Calculated properties

Within HSE06, W incorporated on the Be sublattice in wurtzite BeO [P6$_3$mc, hexagonal] is found to have a distance from the W atom to its nearest neighbour, O (charge -2) of 1.85 Å, a displacement of the W atom from the lattice site (charge -2) of 0.51 Å, a distance from the W atom to its nearest neighbour, O (charge -3) of 1.92 Å, a displacement of the W atom from the lattice site (charge -3) of 0.38 Å, a distance from the W atom to its nearest neighbour, O (charge -4) of 2.01 Å and a displacement of the W atom from the lattice site (charge -4) of 0.32 Å.